Computed values

Compound	Case	Method	Remark	Result
amorphous SiO2 with 4.1 OH per nm²	reaction Mo(MeCp)(CO)2(NO) → Mo(MeCp)(CO)(NO)* + CO (Mo(MeCp)(CO)2(NO) = dicarbonyl(methylcyclopentadienyl)(nitrosyl)molybdenum), 1.45 nm² cell	r2SCAN+rVV10	not checked against measurements; one patch of a glass that a learned potential made; the slab has a lower form	final-state energy with products adsorbed, relative to reactants at infinite separation 0.56 eV; reaction energy from the separated reactants to the separated products 0.70 eV; energy cost of desorbing the volatile by-product 0.15 eV
amorphous InGaZnO4 quenched at 3 K/ps	Zn atom (neighbours O at 1.94, 2.00, 2.04 and 2.14 Å; H at 1.66 Å; nearest metal Ga at 2.80 Å; 1.66 Å from the defect) at interstitial H (charge 0; as H on metal; nearest metals Zn at 1.7 Å, Ga at 2.2 Å, Ga at 2.7 Å, In at 2.9 Å and Zn at 3.2 Å)	LAK on r2SCAN geometries	a learned potential made the glass; the isotropic part lacks core polarization; this form is never the stable one in HSE06	⁶⁷Zn Fermi contact coupling constant -44.7 MHz; ⁶⁷Zn hyperfine principal value (smallest in magnitude) -22.1 MHz; intermediate-magnitude ⁶⁷Zn A-tensor principal component -45.5 MHz; ⁶⁷Zn hyperfine coupling A_zz (largest-magnitude principal value) -66.5 MHz
clean (0001) surface of ruthenium	reaction Ru(C6H6)(chd) → Ru(chd)* + C6H6* (Ru(C6H6)(chd) = (benzene)(1,3-cyclohexadiene)ruthenium) at a full inhibitor layer of acetic acid (bound by AcOH → C2H3O2* + ½ H2; 7.6 per nm²), cell footprint 1.57 nm², gas pressure set to 10 Pa	transition-state theory on rev-vdW-DF2//r2SCAN+rVV10	not checked against measurements; a structure isn't fully relaxed; a surface atom is drawn up, over an unknown barrier; from a constrained structure, not a true saddle; the top may be a constrained point on the way into the layer; with estimated vibrations	log10 k_fwd (k_fwd in s⁻¹, adsorbed reactant) at 250 °C -43.4
hydroxylated monoclinic HfO2(001) surface (7.6 bridging OH/nm²)	Hf atom (in C6H17HfN2O; bonded to 2 N and O, and to 3 O of the surface) of the adsorbed product of the step O-Hf(NEtMe)3* + H2O → O-Hf(NEtMe)2(OH)* + HNEtMe (earlier: Hf(NEtMe)4 binds at O-H and loses NEtMe as HNEtMe), adsorbed at a surface density of 0.95 × 10¹⁴ per cm²	PBEsol ΔSCF on r2SCAN+rVV10 geometries	its lab check passed, but had no case like this; its calibration, in a metal, may not carry over; the product may have lower forms; less sure for a transition metal in a compound	hafnium 4f7/2 ionisation energy referred to the adsorbate-free surface's vacuum level after calibration against a single measured line 20.45 eV
Si(100)-(2×1) surface with every surface dimer terminated by one H per atom	etch step (*Si)2(*SiH)Si(OH) + H2O(g) + H2O(g) → (*Si)2Si(OH)2 + *SiH2 + H2O(g) (H2O breaking the Si-Si dimer bond, with a second H2O as the proton's relay), A = 1.18 nm² per surface cell	transition-state theory on RPBE//r2SCAN+rVV10	r2SCAN+rVV10 missed its lab check on barriers	log10 of the first-order rate constant in s⁻¹ for reaction of the adsorbed reactant at 25 °C -16.2; log10 of the first-order rate constant in s⁻¹ for reaction of the adsorbed reactant at 250 °C -4.5